First-principles data

NiSe$_2$ (P-3m1), 2D sheet, 5 layers
functional: HISS
calculated electronic band gap: 0.00 eV

Al$_3$Ti$_2$Zr$_2$ (Cmmm)
functional: DFT (r2SCAN)
calculated electronic band gap: 0.00 eV

ZnO (R3m), (11-20)-oriented surface, 9.7 Å film
functional: hybrid DFT (HSE06)
calculated electronic band gap: 2.83 eV
expt.: bulk ZnO (P63mc): band gap 3.3 eV (298 K)

La$_3$CaTe$_4$ (Cmmm), neutral Ca$_{\mathrm{La}}$ center (site 1 of 2), 32-atom cell
functional: vdW-DF3-opt1
electronic density of states near the Fermi level (within about 0.4 eV): 0.526 states/eV per atom

AlTi$_8$ (I4/mmm)
functional: DFT-PBEsol
K$_0$: 117 GPa

NiHf$_2$Si$_2$ (P4/mbm), (100)-oriented surface, 6.1 Å film
functional: mBEEF
remark: doubtful: the gap is so narrow that the bands may be crossed or inverted
calculated direct band gap: 0.262 eV

geikielite (TiMgO$_3$) (R-3), Pb$_{\mathrm{Mg}}$ center, 1 in 8
functional: hybrid DFT (HSE06)
calculated largest gap near E$_F$: 3.427 eV
calculated HOMO-LUMO gap: 3.427 eV
expt.: undoped TiMgO3 (R-3): band gap 3.7 eV (298 K)

CuLaBaS$_2$Se (Cmcm), neutral Se$_{\mathrm{S}}$ center, 36-atom cell, from the pure elements
functional: DFT-PBEsol
ΔE$_f$: 0.30 eV

Pt$_2$MoGe$_3$ (Pmc2$_1$), neutral Vac$_{\mathrm{Pt}}$ center (10-fold site), 24-atom cell, from the pure elements
functional: hybrid DFT (HSE06)
remark: doubtful: it includes the strain energy of another functional's geometry
ΔE$_f$: 2.08 eV

Mo$_3$NbTa$_2$ (P4/mmm)
functional: DFT-PBEsol
frequency of the lowest Γ-point optical mode (negative values denote imaginary frequencies): 73.74 cm⁻¹

Al$_4$NbZr (F-43m), Hf$_{\mathrm{Zr}}$ center, 1 in 4
functional: OFR2
electronic density of states near the Fermi level (within about 0.4 eV): 0.422 states/eV per atom

NbTaSr$_2$O$_6$ (P4/mmm), neutral Vac$_{\mathrm{Ta}}$ center, 40-atom cell
functional: PBEsol+DMFT
largest screened d-shell local moment in the paramagnetic phase: 0.197 μB
max. d-shell μ$_{inst}$: 1.450 μB

IrCo2Pt (P4/nmm), (100) surface, 7.4 Å film
functional: hybrid DFT (HSE06)
electronic density of states near the Fermi level (within about 0.2 eV): 0.354 states/eV per atom
spin polarization near the Fermi level: 0.45 %

InPd$_2$Ti$_2$ (P4/mbm), (100)-oriented surface, 7.4 Å film
functional: HISS
WF: 3.78 eV

Gd2O3, (11-20) film, about 7 Å thick, with Ga for the outermost Gd
functional: DFT-PBEsol
electron affinity χ: 4.86 eV

CuAgCaSi$_2$, film, in (100) orientation,, about 8 Å thick, with Cd for the outermost Ag
functional: optB88-vdW
electronic density of states near the Fermi level (within about 0.2 eV): 0.333 states/eV per atom

AlNb$_5$ (Cmmm), (010)-oriented surface, 6.8 Å film
functional: HSEsol
remark: doubtful: it includes the strain energy of another functional's geometry
surface energy γ: 2.94 J/m2

rutile-type RuO$_2$, C$_{\mathrm{O}}$ center, 1 in 16
functional: optB88-vdW
remark: doubtful: it includes the strain energy of another functional's geometry
substitutional energy: 4.17 eV

Ni$_3$Ti$_4$ (R-3), W$_{\mathrm{Ti}}$ center (site 1 of 3), 1 in 16
functional: DFT-PBEsol
electronic density of states near the Fermi level (within about 0.4 eV): 1.248 states/eV per atom

Al$_2$Mg$_2$S$_3$Te$_2$ (P-3m1), 2D sheet, 2 layers
functional: r²SCAN+D3(BJ)
VBM depth below vacuum: 5.52 eV

BiNbO4 (P-1), Sc substituting for Nb (site 1 of 2), 1 in 4
functional: r²SCAN+D3(BJ)-ATM
substitutional energy: 1.57 eV

Zn$_2$Ag$_8$Sc (C2/m), (110)-oriented surface, 7.9 Å film
functional: hybrid DFT (HSE06)
WF: 4.22 eV

Nb2C (Pnma), Pb substituting for Nb (site 2 of 2), 1 in 16
functional: hybrid DFT (HSE06)
substitutional energy: 4.62 eV

alpha-TeO$_2$ (P4$_1$2$_1$2), Ir$_{\mathrm{Te}}$ center, 12.5% Ir
functional: HSE03
remark: doubtful
calculated largest gap near E$_F$: 1.413 eV
calculated HOMO-LUMO gap: 1.102 eV
expt.: undoped TeO2 (α, P41212): optical gap 3.75 eV